Formula	Case	Method	Remark	Result
melt-quenched amorphous InGaZnO$_4$ (quench rate 270 K/ps)	O atom (bonded to 1 Ga and 3 Zn; 3.24 Å from the defect) at an O vacancy (charge 0; the missing O was bonded to 2 In and 2 Zn; nearest metals Zn at 1.7 Å, In at 1.9 Å, In at 2.1 Å, Zn at 2.6 Å and Zn at 3.2 Å)	DFT (r2SCAN)	not checked against measurements; a learned potential made the glass; with the core hole its sign may differ	initial-state O 1s binding-energy shift (relative to its element's mean in the defect-free film) 0.08 eV; initial-state O 1s binding-energy shift (relative to the same atom without the defect) 0.10 eV
amorphous SiO$_2$ film surface with an areal OH density of 4.1/nm²	tricarbonyl(2,3-dimethylbutadiene)ruthenium adsorbed on a full inhibitor layer of butylphosphonic acid (bound by BuPO3H2 + OH* → PC4H10O3* + H2O; 3.4 per nm²), surface cell area 1.45 nm², p = 10 Pa	transition-state theory on ωB97M-V//r²SCAN+rVV10	not checked against measurements; one patch of a glass that a learned potential made; the slab has a lower form; with estimated vibrations	log10 of the equilibrium fractional coverage by the intact molecule, ignoring reactions (250 °C) -8.4
baddeleyite-type HfO$_2$	substitutional Au impurity at the Hf site, total spin moment of 1 μB in the -2 charge state and 0 μB in the -3 charge state	DD-r²SCAN	it has rearranged away from the named sites; such values missed their lab check	relaxation energy (charge -2, from the geometry of charge -3) 2.24 eV; relaxation energy (charge -3, from the geometry of charge -2) 1.66 eV
loss of one H atom from adsorbed NHNH to the Ru(10$\bar{1}$5) surface, leaving NHN* and H*	-	harmonic transition-state theory on rev-vdW-DF2	this method missed its lab check on barriers	log10 of the forward rate constant in s⁻¹ (200 °C) 4.9; log10 of the forward rate constant in s⁻¹ (300 °C) 6.4; log10 of the forward rate constant in s⁻¹ (400 °C) 7.5; log10 of the backward rate constant in s⁻¹ (300 °C, per site at unit coverages) 0.6; log10 of the reaction probability per collision from the gas (300 °C) 0.0
NH$_3$(ads) on Mo(110) precovered with cyclopentadienyl (Cp) groups at 2.3 per nm²	1.75 nm² surface supercell	rev-vdW-DF2	this method missed its lab check on clean surfaces; the clean surface's cell may differ in width	change in adsorption energy from the clean surface (positive if weaker) 0.28 eV